DFT results

LAK with a full core hole on r2SCAN geometries run on low-density a-InGaZnO4 model with ρ = 5.53 g·cm⁻³, mean spectrum of 8 random O atoms, non-defective cell, melt-quench realization 1, spectrum broadened by 1 eV, photon energies calibrated using the experimental ZnO peak (remark: such values missed their lab check; a learned potential made the glass) finished: onset of the O K-edge absorption (where the cross-section reaches 0.25 Mb) = 531.65 eV, centroid of the O K-edge absorption (over 528 to 548 eV) = 538.36 eV, peak energy of the O K-edge absorption (the only peak) = 534.1 eV